DFT results

At the r2SCAN+rVV10 level, PdIn15As16 (space group I-42m) shows a mean atomic volume of 27.7 A^3/atom.
At the r²SCAN level, monoclinic Os35Tb18LaSi36 (space group C2, #5) (remark: 4f moments left out) shows a magnetic moment of 0.00 μB/atom.
According to r²SCAN, triclinic La5C2Br9 (space group P-1, #2) has a D_calc of 5.20 g/cm^3, an energy relative to the most stable decomposition products of -25 meV/atom and a cohesive energy of 4.86 eV/atom.
According to r2SCAN+rVV10, tetragonal SnGa7Ba2 (space group P4mm, #99) has a surface energy of the most stable facet and termination of 0.49 J/m² and an electron work function for the energetically most favorable surface orientation and termination of 3.75 eV.